- monoclinic As2Se3 [C2/m], point defect N_i, chemical potentials referenced to the elemental phases: rev-vdW-DF2 with HSE06 band edges (remark: a lower state may be missing; not checked against measurements) E_form (EF at midgap) 2.10 eV, preferred defect charge q with the electron chemical potential at mid-gap -1 e
- ScPtGe [Pnma], r2SCAN structure, axes b < a < c: DFT-PBEsol average Fermi velocity 5.26 ×10⁵ m/s
- the asymmetric 52.2° grain boundary (5 -11 3)/(-5 -9 7) (Σ31) in fcc Cu: RPBE (remark: not checked against measurements) GB energy 0.64 J/m²
- a-Al2O3 with an OH site density of 7.2 sites/nm², bis(cyclopentadienyl)dihydridomolybdenum adsorbed, A = 1.11 nm² per cell: transition-state theory on HSE06-D3(BJ)//r2SCAN+rVV10 (remark: not checked against measurements; one patch of a glass that a learned potential made; the slab has a lower form) Ea(molecular desorption, 250 °C) in the Arrhenius rate law 1.11 eV, log10(k_des/s⁻¹) for molecular desorption at 150 °C 4.1, log10(k_des/s⁻¹) for molecular desorption at 250 °C 6.6, log10(k_des/s⁻¹) for molecular desorption at 350 °C 8.3, log10(k_des/s⁻¹) for molecular desorption at 450 °C 9.6
- the aqueous cleavage of the Si-C bond of Si(OH)3-CH2Cl (a cluster model of a low-k film, as made or after a plasma) by OH⁻, 3 further explicit waters, etchant at 1 mol/L, associative path: ωB97M-V/C-PCM//B3LYP-D4 (remark: this method missed its lab check; the change with temperature is unreliable) log10 of the reaction rate per bond in 1/s from the Eyring equation at 80 °C with 1 M etchant 0.0
- HF* → F* + H* on Al/Ni-terminated NiAl(110): harmonic transition-state theory on RPBE//rev-vdW-DF2 log₁₀ of the forward rate constant kf (s⁻¹) at 200 °C 10.5, log₁₀ of the forward rate constant kf (s⁻¹) at 300 °C 10.7, log₁₀ of the forward rate constant kf (s⁻¹) at 400 °C 10.9, log10 of the reverse reaction rate per site in s⁻¹ at unit coverages and 300 °C 3.0, log10 of the probability of reaction per surface impingement from the gas at 300 °C -3.2
- bare (0001) face of ruthenium, reaction Ru(tmm)(CO)3 → C7H5O3Ru* + H* (by C-H scission; Ru(tmm)(CO)3 = tricarbonyl(trimethylenemethane)ruthenium), 1.01 nm² surface unit cell, gas-phase pressure of 10 Pa: transition-state theory on optB88-vdW//r2SCAN+rVV10 (remark: r2SCAN+rVV10 missed its lab check on sticking probabilities; with estimated vibrations) log10 of the rate constant of the reverse reaction in s⁻¹ at 250 °C 7.2, log10 of the reaction probability at 250 °C 0.0
- gas-phase dissociation Hf(NMe2)3(NEtMe)⁻ → Hf(NMe2)3 + NEtMe⁻: ωB97M-V//ωB97X-D3(BJ) (remark: not checked against measurements; the ion is at best metastable) 0 K dissociation energy 2.88 eV
- amorphous In-Ga-Zn oxide (In:Ga:Zn = 1:1:2), O atom (of a hydroxyl; neighbours Zn at 1.97 Å (which has 4 O), In at 2.13 Å (6 O); H at 0.986 Å; 0.99 Å from the defect) at interstitial H (charge +1; as a hydroxyl; nearest metals Zn at 2.6 Å, In at 2.6 Å, In at 2.8 Å, Zn at 2.8 Å and Ga at 3.0 Å), 1 eV broadening, energy scale calibrated to ZnO's measured peak: LAK with a full core hole on r2SCAN geometries (remark: such values missed their lab check; a learned potential made the glass) leading-edge position of the O K-edge XAS at σ_abs = 0.25 Mb 532.93 eV, absorption-weighted mean photon energy ⟨E⟩ at the O K edge from 528 to 548 eV 539.38 eV, 1st peak energy in O K-XANES (of 3 peaks) 536.7 eV, O K-edge absorption peak energy (2nd of 3 peaks) 538.8 eV, photon energy at the 3rd of 3 O K-edge absorption maxima 546.4 eV
- amorphous 1:3:2 indium-gallium-zinc oxide, O atom (neighbours Ga at 1.86 Å (which has 3 O), Ga at 1.92 Å (4 O), In at 2.19 Å (5 O); H at 2.24 Å; 1.88 Å from the defect) at an O vacancy holding one H (charge 0; as H on metal; the missing O was bonded to 3 Ga; nearest metals Ga at 1.9 Å, Ga at 1.9 Å, Ga at 2.5 Å, Ga at 3.3 Å and Ga at 3.3 Å): HSE06 on r2SCAN geometries (remark: not checked against measurements; a learned potential made the glass; this form is never the stable one in HSE06) ¹⁷O Fermi contact term -74.3 MHz, smallest-magnitude principal component of the oxygen-17 hyperfine interaction -62.5 MHz, oxygen-17 principal hyperfine parameter A of intermediate magnitude -63.6 MHz, ¹⁷O hyperfine principal value (largest in magnitude) -96.9 MHz
- zinc-blende SiC, point defect P_Si, q = +1: DFT-HSE06 nearest-neighbor P–C distance (4 C atoms) 1.81 angstrom, stretching force constant between phosphorus and each of its 4 nearest carbon atoms 10.8 eV/Å²
- adatom of Au on free-standing monolayer MoS2 (2H) under 2% biaxial compression: DFT-HSE06 (remark: not checked against measurements) binding energy of the free neutral atom to the sheet (positive if bound) 0.43 eV